Simulation summary

compound; symmetry; case; theory; remark; energy of formation [eV]
orthorhombic NbWAl₆; Cmmm; neutral Al on the Nb site (Al_Nb), 32-atom cell, μi = μi(pure element); LDA; doubtful: it includes the strain energy of another functional's geometry; 2.44
monoclinic Pb₂Sn₄S₃Se₃; Pm; neutral Se vacancy defect (Vac_Se) (site 3 of 3), 24-atom cell, μi = μi(pure element); PET-OMat-S (machine-learned potential); -; 2.12